compound; space group; case; measured; theory; result
InTcSc₂; #123; -; -; r2SCAN meta-GGA; volume 19.6 A^3/atom
RuOs3Si4; R3; -; -; r²SCAN with spin-orbit coupling; "r2SCAN spin splitting at the valence band maximum 278 meV; r²SCAN spin-splitting energy ΔE at the CBM 169 meV; αR (CBM, r2SCAN) 0.91 eV Å; single-axis share of the spin texture at the conduction band minimum in r²SCAN 100 %; valley splitting energy at the top of the valence band with the r2SCAN meta-GGA 278 meV"
beta-As2Te3; R-3m; -; As2Te3 (monoclinic, P21/c): hole mass 0.5 m_e (density-of-states); r²SCAN, averaged at 300 K; ⟨mh*⟩ 0.15 m_e
Li4ZnWN4; Pmmn; -; -; HSE06 hybrid DFT; "calculated Eg (direct) 4.33 eV; calculated energy gap including spin-orbit interaction 4.19 eV"
double perovskite ScNaCs₂Cl₆; #225; -; -; HSE06+D3; formation energy -2.41 eV/atom
Si3P2; C2/m; temperature: 300; -; Boltzmann equation in PET-MAD, on a structure that the potential relaxed and DFT didn't; "direction-averaged lattice thermal conductivity at 300 K from the phonon BTE with a machine-learning interatomic potential 42.52 W/mK; orientation-averaged phonon thermal conductivity at 300 K excluding phonon-isotope scattering (BTE with MLIP force constants) 43.25 W/mK; avg. phonon linewidth/frequency (300 K, BTE, ML potential) 0.4 %; MLIP-BTE fraction of phonon thermal conductivity arising from intermode tunneling at 300 K 0.0 %; 4-phonon scattering normalised by total scattering for heat-transporting modes at 300 K (phonon Boltzmann equation, MLFF) 7 %; phonon mean-free-path at a normalised accumulated thermal conductivity of 0.5 at 300 K (Peierls–Boltzmann equation, ML interatomic potential) 256.9 nm"
Ga₄Ni₃Ge₃; #229; -; -; r2SCAN meta-GGA; formation energy -0.10 eV/atom
TiK₂S₃; #63; -; -; the Wannier-Mott model (on r²SCAN's masses and permittivity); "Wannier-Mott exciton binding energy 0.368 eV; exciton Bohr radius (Wannier-Mott model) 4.4 Å"
ThGeTe; #139; -; ThGeTe (tetragonal): density 8.97 g/cm³ (powder, X-ray density); r2SCAN meta-GGA; "mass density 8.72 g/cm3; E_compound − E_competing phases -90 meV atom⁻¹; crystal binding energy relative to isolated atoms 5.16 eV/atom; density of states at the Fermi level 0.18 per eV per atom"
YLa₂S; #139; -; -; r2SCAN meta-GGA; "mass density 5.27 g/cm3; crystal binding energy relative to isolated atoms 4.77 eV/atom"
ZnLi₂Te₂; #72; -; -; r²SCAN+rVV10; formation energy -0.83 eV/atom
Ta₃Li₁₁O₉F₄; #8; gap: HSE06, wavelength: 589, thickness: 500; -; r²SCAN with spin-orbit coupling, by independent particles and with the shift to HSE06's gap; "polarization-dependent absorption edge shift including spin-orbit effects 2.68 eV; α at 589 nm with spin–orbit interaction 0.00 per μm; maximum theoretical photovoltaic efficiency of a 500 nm thick absorber layer including spin-orbit coupling 5.8 %; independent-particle electronic dielectric constant ε∞ with SOC 4.01; Vd (with SOC) 11.6"
SrZn; P63/mmc; -; -; r2SCAN meta-GGA; "solar absorptance αs (flat surface) 45 %; Q_LSP (−ε′/ε″) at 555 nm 0.00; reflectance at 555 nm 51 %; daylight transmittance at a film thickness of 10 nm 39 %; difference in reflectivity between polarization directions at a wavelength of 555 nm 34 points; ratio of the two largest principal plasma energies (smaller/larger) 0.37"
SbS2; C2/m; -; -; r²SCAN+rVV10; calculated bandgap energy 0.79 eV
SrRu2; Fd-3m; -; -; r2SCAN meta-GGA; calculated bandgap energy 0.00 eV
LiGaAl; P-6m2; -; -; DFT (PBEsol); "mass density 3.40 g/cm3; density of states at the Fermi level 0.34 per eV per atom"
HgAg₂As₂; #63; -; -; r²SCAN+rVV10; formation energy 0.11 eV/atom
CrVO4-type GaPO4; Cmcm; -; GaPO4 (cristobalite type): refractive index 1.56 (at 589 nm); r²SCAN, of the electrons alone, at long wavelengths; "refraction index 1.759; birefringence δ 0.011"
Cu₅LaPO; #139; -; -; r²SCAN+rVV10; volume 14.2 A^3/atom
AlAsO₄; #63; -; AlAsO4 (trigonal, P3121): density 3.25 g/cm³ (298 K); HSE06 hybrid DFT; "calculated Eg (direct) 5.17 eV; mass density 4.36 g/cm3; E_compound − E_competing phases 73 meV atom⁻¹"
BaCd3Te4; P3121; -; -; r²SCAN+rVV10; magnetic moment 0.00 μB per atom
CuAu-type InCuS₂; -; temperature: 300; InCuS2 (chalcopyrite, I-42d): thermal conductivity 0.037 W/(cm K), or 3.7 W/(m K); Boltzmann equation in PET-MAD, on a structure that the potential relaxed and DFT didn't; "direction-averaged lattice thermal conductivity at 300 K from the phonon BTE with a machine-learning interatomic potential 7.85 W/mK; phonon thermal conductivity in the direction of highest conductivity at 300 K from Boltzmann transport calculations with an ML potential 8.39 W/mK; lattice thermal conductivity along the least conductive direction at 300 K (BTE, machine-learned potential) 6.77 W/mK; anisotropy factor κ_lat(max)/κ_lat(min) at T = 300 K from the BTE with MLIP force constants 1.24; orientation-averaged phonon thermal conductivity at 300 K excluding phonon-isotope scattering (BTE with MLIP force constants) 7.89 W/mK; avg. phonon linewidth/frequency (300 K, BTE, ML potential) 2.1 %"
Pb2BrF3; C2/m; -; -; r2SCAN meta-GGA; magnetic moment 0.00 μB per atom
AlNiLiSi; #216; -; -; r2SCAN meta-GGA; "ρph(300 K) along the best-conducting direction (r2SCAN) 14.62 uOhm cm; r2SCAN electrical resistivity anisotropy ratio (max/min) 1; r2SCAN electron-phonon resistivity at 77 K in the Ziman approximation 1.89 uOhm cm; temperature coefficient of the phonon-limited resistivity at 300 K in r2SCAN 0.385 % per K; Drude mean free time of electrons at 300 K from the r2SCAN functional 19.8 fs; intraband plasma energy at the r2SCAN level 4.11 eV"